Simulation summary

According to r2SCAN meta-GGA, a thin film exposing the (001) face of SnLa2O (film thickness ~9 Å, plane indexed on the ordered lattice, Pr replacing the outermost La atoms) has a density of states within about 0.2 eV of the Fermi level of 1.297 states/eV per atom, a spin polarisation near the Fermi level of 80.66 % and a largest spin moment on one atom of 2.110 μB. At the HISS level, a (110) film of TiV2Mo (about 9 Å thick, with Hf for the outermost Ti) shows a density of states within about 0.2 eV of the Fermi level of 0.993 states/eV per atom. According to HSE06 hybrid DFT, the (111) facet of In2Sc6N (space group Fm-3m) (thickness t = 10.3 Å) has a density of states within about 0.2 eV of the Fermi level of 0.728 states/eV per atom. According to HSE06 hybrid DFT, the (100) facet of InNiCoSb (space group P21) (thickness t = 4.9 Å) has a density of states within about 0.2 eV of the Fermi level of 0.337 states/eV per atom, a spin polarisation near the Fermi level of 1.55 % and a largest spin moment on one atom of 1.940 μB.